compound, symmetry, functional, remark, K/G, longitudinal wave speed cL [km/s], shear wave velocity [km/s], vm [km/s], θD [K], minimum lattice thermal conductivity [W/m·K]
intermetallic CaNiAl2, Cmcm, DFT (r2SCAN), "metallic, and in good metals electrons carry most of the heat", 1.36, 6.08, 3.70, 4.09, 459, 1.1
intermetallic CaHf2Pd3, P4/mmm, DFT (r2SCAN), "metallic, and in good metals electrons carry most of the heat", 2.89, 3.85, 1.87, 2.11, 232, 0.58
Ag2AsBaGe, I4mm, DFT (r2SCAN), "metallic, and in good metals electrons carry most of the heat", 1.86, 3.83, 2.14, 2.38, 248, 0.55
cobalt copper germanide (Co2CuGe), I4/mmm, DFT (r2SCAN), "metallic, and in good metals electrons carry most of the heat", 2.17, 5.46, 2.92, 3.26, 432, 1.2
scandium selenide (Sc8Se), P-62m, DFT (r2SCAN), "metallic, and in good metals electrons carry most of the heat", 1.48, 5.81, 3.46, 3.83, 399, 0.87
barium strontium bismuth oxide (BaSr3Bi4O12), P1, DFT (r2SCAN), -, 2.23, 5.02, 2.66, 2.97, 353, 0.91
barium uranate, Pbcm, DFT (r2SCAN), -, 2.44, 4.54, 2.34, 2.62, 308, 0.80
nickel nitrate, R-3, r2SCAN+U, -, 2.18, 5.18, 2.76, 3.09, 414, 1.2